First-principles data

bare TiN(100), bis(ethylcyclopentadienyl)ruthenium adsorbed on a full inhibitor layer of 1,3-diisopropylimidazol-2-ylidene (bound by IiPr → C9H15N2* + ½ H2; 1.7 per nm²), less one molecule per cell,, 1.78 nm² cell by r2SCAN+rVV10 (remark: its electronic state is in doubt) => shortest distance from the molecule's H to the surface's Ti 2.45 Å, height of the precursor's Ru above the undisturbed layer's top heavy atom 0.4 Å, net Bader charge of the adsorbed molecule -0.05 e
NH₂/H-terminated Si(100)-(2×1) (one of each per dimer, all NH₂ on the same side of the dimer row), reaction Si-H* + RuCp2 → Si-Ru(C5H5)* + CpH (RuCp2 = bis(cyclopentadienyl)ruthenium), supercell area 1.18 nm², p_gas = 10 Pa by transition-state theory on rev-vdW-DF2//r2SCAN+rVV10 (remark: this method missed its lab check on sticking probabilities) => log10 of the rate constant of the reaction from the adsorbed state in s⁻¹ (250 °C) -6.9
amorphous Al2O3 with 7.2 F per nm², reaction HfCl4 → HfCl3* + Cl*, 1.11 nm² cell, gas at 10 Pa by transition-state theory on r2SCAN+rVV10 (remark: this method missed its lab check on sticking probabilities; an unconfirmed saddle; includes a rearrangement of the surface; one patch of a glass that a learned potential made; the slab has a lower form; with estimated vibrations) => Arrhenius activation energy of the reaction from the adsorbed state (250 °C) 0.18 eV, log10 of the prefactor of the reaction from the adsorbed state in s⁻¹ (250 °C) 13.4, log10 of the rate constant of the reaction from the adsorbed state in s⁻¹ (250 °C) 11.7
clean Cu(111), reaction HfCl4 → HfCl3* + Cl* at a full inhibitor layer of isopropanol (bound by iPrOH → C3H7O* + ½ H2; 3.4 per nm²), supercell area 1.48 nm², p_gas = 10 Pa by transition-state theory on rev-vdW-DF2//r2SCAN+rVV10 (remark: not checked against measurements; from a constrained structure, not a true saddle; includes a rearrangement of the surface; the inhibitors move aside, over an unknown barrier; the top may be a constrained point on the way into the layer; with estimated vibrations) => log10 of the net rate per site in s⁻¹, ignoring competing reactions (150 °C) -0.9, log10 of the net rate per site in s⁻¹, ignoring competing reactions (250 °C) -0.6, log10 of the net rate per site in s⁻¹, ignoring competing reactions (350 °C) -0.4